Computed values

Ce-Ir compound Ce4Ir3 (space group #220)
functional: r2SCAN
formation energy from the elements: -0.77 eV per atom

Ru-Al compound Ru2Al3 (space group #139)
functional: r2SCAN
calculated density: 6.95 g/cc
energy above the convex hull of competing phases: -20 meV/atom
energy of cohesion: 5.44 eV per atom
D(EF): 0.23 per eV per atom

BiInF8 (space group C2/m)
functional: r2SCAN with spin-orbit coupling
spin splitting at the top of the valence band with the r2SCAN meta-GGA: 0.000 meV
linear-in-k spin-splitting parameter of the valence band edge from r²SCAN: 0.00 eV Å
proportion of Rashba-type spin texture at the VB edge calculated with r²SCAN: 0.00 %
CB-edge spin splitting Δc from r2SCAN: 0.000 meV
linear spin-splitting coefficient at the conduction band minimum (r2SCAN): 0.00 eV Å

calcium tin arsenide Ca5Sn2As6 (space group #55)
functional: r2SCAN+rVV10
shear modulus: 21 GPa
E: 54 GPa

strontium thioaluminate (SrAl2S4) (space group #97)
functional: r2SCAN
mean atomic volume: 23.6 Å^3/atom

2H-stannic sulfide (space group #164)
functional: r2SCAN+rVV10
mean atomic volume: 23.1 Å^3/atom

Al12SrSb6Se10 (space group #217)
functional: HSE06
calculated VBM–CBM gap: 2.16 eV

NaCuTe (space group P63/mmc)
functional: r2SCAN
formation energy from the elements: -0.60 eV per atom

Mn-Fe-Ga compound MnFe4Ga (space group #2)
functional: r2SCAN
magnetic moment per atom: 2.31 μ_B/atom

HgSb2O6 (space group #162)
functional: r2SCAN+D4
mean atomic volume: 13.2 Å^3/atom

Ca3Sn2O7 (space group Pnma)
functional: HSE06
calculated VBM–CBM gap: 4.45 eV

ordered CdSb0.125As1.875 (space group #5), spin polarization neglected
functional: r2SCAN+rVV10
mean atomic volume: 25.3 Å^3/atom